Calculated properties

r²SCAN ΔSCF on r²SCAN+rVV10 geometries run on hydroxylated α-cristobalite SiO2(101) (single silanols, 4.9 OH/nm²), Mo atom (in a molecule with no bond to the surface; bonded to 4 N) of intact adsorbed Mo(NMe2)4, coverage 0.61 per nm² (remark: its lab check passed, but had no case like this; its calibration, in a metal, may not carry over; less sure for a transition metal in a compound) finished: binding energy Eb of the molybdenum 3d5/2 level with respect to the vacuum level of the surface without adsorbates (calibrated to one measured line) = 233.72 eV